DFT results

## short-circuited NiAl(001)/wz-Zn₀.₆₇Mg₀.₃₃O(0001)/NiAl(001) heterostructure with each electrode terminated by its Al plane, N = 8 cation planes, zigzag-chain ordering of the minority cation, NiAl (CsCl type) strained to the film, monodomain
LDA on r²SCAN+rVV10 geometries results
remark: not checked against measurements; an interface reacted; sensitive to the k-mesh; carriers spilled into the film in r2SCAN+rVV10, so barriers and fields reflect a pinned band edge, not the interface
through-thickness electric field in the film (positive along P, negative against it): 1.6 MV/cm